DFT results

Q: What does r²SCAN+rVV10 give for MnRuSb2 (P-3m1)?
A: The largest atomic moment is 3.78 μB, the magnetisation is 0.00 T, the size of the spin polarisation at Fermi level is 0.00 % and the lead of parallel spins over the best other order is -4.2 meV per magnetic atom.

Task: estimate the r²SCAN result for W4CrFePtCu (I4/mmm) (remark: the magnetic order is undecided).
Answer: largest atomic moment 2.56 μB, magnetisation 0.00 T, size of the spin polarisation at Fermi level 0.00 % and lead of parallel spins over the best other order -3 meV per magnetic atom

Task: estimate the r²SCAN result for NbWCo2 (P4/nmm).
Answer: largest atomic moment 1.84 μB, magnetisation 0.05 T, size of the spin polarisation at Fermi level 22 % and lead of parallel spins over the best other order -26 meV per magnetic atom

Q: What does r²SCAN give for HfTi5Cr6Ge6 (P-62m)?
A: The largest atomic moment is 2.45 μB, the magnetisation is 0.45 T, the size of the spin polarisation at Fermi level is 2 % and the lead of parallel spins over the best other order is 87 meV per magnetic atom.

Q: What does r²SCAN+rVV10 give for HfTiMnNiSi2 (P31m)?
A: The largest atomic moment is 2.63 μB, the magnetisation is 0.25 T, the size of the spin polarisation at Fermi level is 11 % and the lead of parallel spins over the best other order is 5 meV per magnetic atom.

Task: estimate the HSE06 result for PrCuO3 (R-3c) (remark: 4f moments left out).
Answer: largest atomic moment 0.99 μB and magnetisation 0.00 T

Task: estimate the r²SCAN result for LiFe2Ga4 (I4/mmm).
Answer: largest atomic moment 2.56 μB, magnetisation 0.00 T, size of the spin polarisation at Fermi level 0.00 % and lead of parallel spins over the best other order -149 meV per magnetic atom

Q: What does r²SCAN+U give for Ag3NiNbO5 (C2/m) (remark: the magnetic order is undecided)?
A: The largest atomic moment is 1.68 μB, the magnetisation is 0.00 T and the lead of parallel spins over the best other order is 0.0 meV per magnetic atom.

Q: What does r²SCAN+rVV10 give for NbV7Te8 (P-3m1)?
A: The largest atomic moment is 2.54 μB, the magnetisation is 0.00 T and the lead of parallel spins over the best other order is -171 meV per magnetic atom.

Q: What does r²SCAN+rVV10 give for TiAlAs2 (Pnnm) (remark: the magnetic order is undecided)?
A: The largest atomic moment is 0.36 μB, the magnetisation is 0.01 T, the size of the spin polarisation at Fermi level is 9 % and the lead of parallel spins over the best other order is 0.0 meV per magnetic atom.

Q: What does r²SCAN+rVV10 give for Mn2Te2Se (P63/mmc)?
A: The largest atomic moment is 4.11 μB, the magnetisation is 0.79 T, the size of the spin polarisation at Fermi level is 97 % and the lead of parallel spins over the best other order is 40 meV per magnetic atom.

Task: estimate the r²SCAN+rVV10 result for Mn3AlAs3 (Cm).
Answer: largest atomic moment 4.08 μB, magnetisation 0.00 T, size of the spin polarisation at Fermi level 0.00 % and lead of parallel spins over the best other order -103 meV per magnetic atom

Q: What does r²SCAN+U+rVV10 give for CuAl2O4 (C2/m)?
A: The largest atomic moment is 0.70 μB, the magnetisation is 0.00 T and the lead of parallel spins over the best other order is -16 meV per magnetic atom.

Q: What does r²SCAN give for Heusler Pd2MnAl (Fm-3m) (remark: the magnetic order is undecided)?
A: The largest atomic moment is 4.07 μB, the magnetisation is 0.88 T, the size of the spin polarisation at Fermi level is 19 % and the lead of parallel spins over the best other order is 0.0 meV per magnetic atom.
Measurements on Pd2MnAl (cubic, Pm-3m) find an ordered moment of 4.4 μB (for Mn, 4.2 K).

Q: What does r²SCAN give for Sr2Mo2O5 (Cmmm)?
A: The largest atomic moment is 0.89 μB, the magnetisation is 0.00 T, the size of the spin polarisation at Fermi level is 0.00 % and the lead of parallel spins over the best other order is -119 meV per magnetic atom.

Task: estimate the HSE06 result for CaTcO3 (Pnma).
Answer: largest atomic moment 1.63 μB, magnetisation 0.00 T and lead of parallel spins over the best other order -197.7 meV per magnetic atom

Q: What does r²SCAN give for Mn4AlSnGe (P6/mmm)?
A: The largest atomic moment is 3.29 μB, the magnetisation is 0.00 T, the size of the spin polarisation at Fermi level is 0.00 % and the lead of parallel spins over the best other order is -100 meV per magnetic atom.

Task: estimate the r²SCAN+rVV10 result for Mg3VN2Se2 (P21) (remark: the magnetic order is undecided).
Answer: largest atomic moment 0.70 μB, magnetisation 0.09 T and lead of parallel spins over the best other order 0.0 meV per magnetic atom

Q: What does r²SCAN give for Bi6IrO12 (P-1)?
A: The largest atomic moment is 1.00 μB, the magnetisation is 0.00 T and the lead of parallel spins over the best other order is -56 meV per magnetic atom.

Task: estimate the r²SCAN+rVV10 result for Ir2AsO5 (C2/m) (remark: the magnetic order is undecided).
Answer: largest atomic moment 0.07 μB, magnetisation 0.01 T, size of the spin polarisation at Fermi level 1 % and lead of parallel spins over the best other order 0.0 meV per magnetic atom

Q: What does r²SCAN give for AgMg2(PO4)2 (P21/c) (remark: the magnetic order is undecided)?
A: The largest atomic moment is 0.50 μB, the magnetisation is 0.08 T and the lead of parallel spins over the best other order is 0.0 meV per magnetic atom.

Q: What does r²SCAN+rVV10 give for Rb2CrTe2 (Cmce) (remark: the magnetic order is undecided)?
A: The largest atomic moment is 3.84 μB, the magnetisation is 0.00 T, the size of the spin polarisation at Fermi level is 0.00 % and the lead of parallel spins over the best other order is -0.8 meV per magnetic atom.

Q: What does r²SCAN give for Sc2Ge (P-62m)?
A: The largest atomic moment is 0.61 μB, the magnetisation is 0.37 T, the size of the spin polarisation at Fermi level is 69 % and the lead of parallel spins over the best other order is 32 meV per magnetic atom.

Task: estimate the r²SCAN result for Ti2VGa (P4/mmm).
Answer: largest atomic moment 1.76 μB, magnetisation 0.31 T, size of the spin polarisation at Fermi level 56 % and lead of parallel spins over the best other order 11 meV per magnetic atom

Q: What does r²SCAN+rVV10 give for Ru2VO7 (P21/c)?
A: The largest atomic moment is 0.91 μB, the magnetisation is 0.00 T, the size of the spin polarisation at Fermi level is 0.00 % and the lead of parallel spins over the best other order is -77 meV per magnetic atom.

Q: What does r²SCAN+rVV10 give for TiPt3Sb5 (P1)?
A: The largest atomic moment is 0.60 μB, the magnetisation is 0.00 T, the size of the spin polarisation at Fermi level is 0.00 % and the lead of parallel spins over the best other order is -8 meV per magnetic atom.

Q: What does r²SCAN give for AgGaSiO5 (P1)?
A: The largest atomic moment is 0.57 μB, the magnetisation is 0.00 T, the size of the spin polarisation at Fermi level is 68 % and the lead of parallel spins over the best other order is -12 meV per magnetic atom.

Task: estimate the r²SCAN result for SrNbWTe5 (P4/nbm) (remark: the magnetic order is undecided).
Answer: largest atomic moment 0.25 μB, magnetisation 0.01 T, size of the spin polarisation at Fermi level 4 % and lead of parallel spins over the best other order 0.0 meV per magnetic atom

Task: estimate the r²SCAN result for HgMnS2 (I-42d).
Answer: largest atomic moment 4.13 μB, magnetisation 0.00 T and lead of parallel spins over the best other order -99 meV per magnetic atom

Task: estimate the r²SCAN+rVV10 result for Co5SiP2 (Pbam).
Answer: largest atomic moment 0.95 μB, magnetisation 0.43 T, size of the spin polarisation at Fermi level 34 % and lead of parallel spins over the best other order 23 meV per magnetic atom

Q: What does PBEsol give for LuCoC (P42/mmc) (remark: the magnetic order is undecided)?
A: The largest atomic moment is 0.39 μB, the magnetisation is 0.00 T, the size of the spin polarisation at Fermi level is 0.00 % and the lead of parallel spins over the best other order is -3 meV per magnetic atom.

Task: estimate the r²SCAN+U result for Cu5FeSc2Ga4O13 (P-6m2).
Answer: largest atomic moment 3.63 μB, magnetisation 0.00 T and lead of parallel spins over the best other order -380 meV per magnetic atom